Calculated properties

AuIrO4 (P21/c) / r2SCAN+rVV10 / largest atom-resolved magnetic moment 0.25 μB / magnetic polarization J 0.00 T / abs((N_↑ − N_↓)/(N_↑ + N_↓)) at E_F 0.00 % / min(E_non-FM) − E_FM -8 meV per magnetic atom
Rb2Fe2O3 (Cm) / r2SCAN+U / largest atom-resolved magnetic moment 3.22 μB / magnetic polarization J 0.00 T / min(E_non-FM) − E_FM -152 meV per magnetic atom
Bi2CoMnO6 (R3) / r2SCAN+U / largest atom-resolved magnetic moment 2.77 μB / magnetic polarization J 0.58 T / min(E_non-FM) − E_FM 18 meV per magnetic atom
CaMnHf2Se6 (P312) / r2SCAN / largest atom-resolved magnetic moment 4.41 μB / magnetic polarization J 0.00 T / min(E_non-FM) − E_FM -2.2 meV per magnetic atom
Pd3C2 (P-31m) / r2SCAN (remark: the magnetic order is undecided) / largest atom-resolved magnetic moment 0.50 μB / magnetic polarization J 0.23 T / abs((N_↑ − N_↓)/(N_↑ + N_↓)) at E_F 80 % / min(E_non-FM) − E_FM 0.0 meV per magnetic atom
Ti2O3 (C2/m) / r2SCAN+U / largest atom-resolved magnetic moment 0.63 μB / magnetic polarization J 0.00 T / min(E_non-FM) − E_FM -42.9 meV per magnetic atom
La2NiSnS6 (Cc) / r2SCAN+rVV10 / largest atom-resolved magnetic moment 1.25 μB / magnetic polarization J 0.00 T / abs((N_↑ − N_↓)/(N_↑ + N_↓)) at E_F 0.00 % / min(E_non-FM) − E_FM -70 meV per magnetic atom
Cu4FeTiO6 (Cm) / r2SCAN+U / largest atom-resolved magnetic moment 3.89 μB / magnetic polarization J 0.00 T / min(E_non-FM) − E_FM -25 meV per magnetic atom